Simulation summary

| compound | space group | case | theory | remark | calculated band gap [eV] | experimental value |
|---|---|---|---|---|---|---|
| scandium zirconium oxide (Sc2ZrO) | P6_3/mmc | (11-20) surface, 7.9 Å film | HISS | - | 0.00 | - |
| Cs2TlSb | Imm2 | - | DFT-PBEsol | doubtful: the gap is so narrow that the bands may be crossed or inverted | 0.08 | - |
| Ga4NP2As | Cm | (010) surface, 5.6 Å film | DFT-HSE06 | - | 1.36 | - |
| cesium lutetium telluride (CsLuTe2) | P6_3/mmc | (11-20) surface, 4.4 Å film | DFT-HSE06 | - | 2.96 | - |
| Nb2CSb | R-3m | (11-20) surface, 9.8 Å film | DFT-PBEsol | - | 0.00 | - |
| MoIrAl | - | (001) film, about 11 Å thick ({10-10} on the underlying hexagonal axes), with Ge for the outermost Al | HISS | - | 0.00 | - |
| Fe3Pd5 intermetallic | P4/mmm | - | HSEsol | - | 0.00 | - |
| ordered Mg0.5Zn0.5Sc | P4mm | (110) surface, 8.9 Å film | DFT-HSE06 | - | 0.00 | - |
| Au4GeBi2 | P2_1/m | - | mTASK | - | 0.00 | - |
| zinc vanadium oxide (Zn2VO4) | C2/m | (100) surface, 15.2 Å film | DFT-r2SCAN | - | 0.76 | - |
| cesium gold bromide (Cs4AuBr3) | Cmmm | - | DD-r²SCANH | - | 5.27 | - |
| Ba2In intermetallic | Pnma | (100) surface, 15.7 Å film | vdW-DF-cx | - | 0.00 | - |
| Pb2RuBiO6 | P21/c | (001) surface, 16.6 Å film | r²SCAN+rVV10 | not the ground state | 0.46 | - |
| ceria (CeO2) | Fm-3m | (311) surface, 9.8 Å film | HISS | - | 4.29 | bulk CeO2 (cubic, Fm-3m): band gap 3.2 eV |
| TaAu2Cu intermetallic | P4/mmm | (110) surface, 6.2 Å film | DFT-HSE06 | - | 0.00 | - |
| strontium iridium germanide (SrIr2Ge2) | I4/mmm | (100) surface, 8.4 Å film | HISS | - | 0.00 | - |
| BaNiGe | Pnma | - | DFT-HSE06 | - | 0.00 | - |
| Cs4RuO4 | I4/m | (100) surface, 17.0 Å film | DFT-HSE06 | not the ground state | 1.43 | - |
| TaW6 intermetallic | R-3 | (10-10) surface, 3.4 Å film | DFT-HSE06 | - | 0.00 | - |
| tungsten nickel silicide (WNiSi) | - | (001)-oriented slab, about 10 Å thick (on the ordered crystal's own axes), with Co for the outermost W | HSEsol | - | 0.00 | - |
| Ba3Zn2Ge4 | - | (110) film, about 8 Å thick (on the ordered crystal's own axes), with Cd for the outermost Zn | HSE12s | - | 0.00 | - |
| CoPt intermetallic | - | (001)-oriented slab, about 7 Å thick, with Pd for the outermost Pt | DFT-HSE06 | - | 0.00 | - |
| MgHfPtPd intermetallic | F-43m | (110) surface, 6.8 Å film | DFT-r2SCAN | - | 0.00 | - |
| Sc6HfZrO2 | Cm | - | DFT-PBEsol | - | 0.00 | - |
| Pd2SiGeSe6 | Cm | - | DFT-HSE06 | - | 1.75 | - |
| MnBiO4 | Cmmm | (010) surface, 10.1 Å film | DFT-HSE06 | - | 0.00 | - |
| CoCu intermetallic | R-3m | (11-20) surface, 7.4 Å film | DFT-HSE06 | - | 0.00 | - |
| Sc2Zr3Zn2 intermetallic | R3m | (11-20) surface, 4.8 Å film | HSE03 | - | 0.00 | - |
| iron gold antimonide (FeAuSb4) | P2_1/c | (001) surface, 12.9 Å film | HSE12 | doubtful | 0.29 | - |
| LuZn2 intermetallic | Imma | (110) surface, 7.3 Å film | DFT-HSE06 | - | 0.00 | - |
| Ca2Cu3 intermetallic | - | (10-10)-oriented slab, about 11 Å thick, with Eu for the outermost Ca | HISS | - | 0.00 | - |
| Zn4Si3GeO12 | R3 | - | LC-ωPBE | - | 11.06 | - |